DFT-HSE06 gives W9TeO30 in P21/m, #11 a calculated band gap including spin-orbit coupling of 2.18 eV, a crystal density of 6.85 g/cm³ and an E_compound − E_competing phases of 16 meV atom⁻¹. DFT-HSE06 gives TaMg2La2Sr2SbO12 in P1, #1 a calculated band gap of 6.1 eV. DFT-HSE06 gives Pb2Bi2O4Te in I4/mmm a calculated Eg^dir of 1.77 eV. DFT-r2SCAN gives AlY3O6 in R-3, #148 a crystal density of 4.96 g/cm³, an E_compound − E_competing phases of 59 meV atom⁻¹ and a cohesive energy of the solid of 7.00 eV per atom. PET-MAD, on structures that it relaxed and DFT didn't gives the (1 0 0) facet of PdNbTa10 in P4/mmm, #123 (remark: on the Ta5Pd side of (100), with the saddle 0.57 eV below the gas) a MLIP activation barrier Ea for H2O dissociation from the gas phase at MLIP-optimized geometries of 0.00 eV. r2SCAN+D4 predicts that H4Si3O4 in P21/c, #14 has a magnetic moment per atom of 0.0 μB per atom. r2SCAN+rVV10 gives Lu4Zr3O12 in P-1 a crystal density of 8.02 g/cm³, an E_compound − E_competing phases of -22 meV atom⁻¹ and a cohesive energy of the solid of 7.56 eV per atom. DFT-r2SCAN gives HfTmN2 in I41/amd, #141 (remark: 4f moments left out) a magnetic moment per atom of 0.0 μB per atom. an estimate of Ce³⁺'s light (r2SCAN+U ΔSCF and a learned potential's force constants, scaled to measurement) gives CaLu2O4 in Pnma (site: Lu) a predicted energy of the 5d–4f luminescence of Ce³⁺ of 2.13 eV. DFT-HSE06 gives Cu7PbCa8F32 in Cmmm, #65 (remark: the magnetic order is undecided) a magnetic moment per atom of 0.0 μB per atom. DFT-r2SCAN gives NiTc3 in P63/mmc, #194 a magnetic moment per atom of 0.0 μB per atom. DFT-HSE06 predicts that ScCrV2O6 in R3 has a V/N of 10 Å3/atom.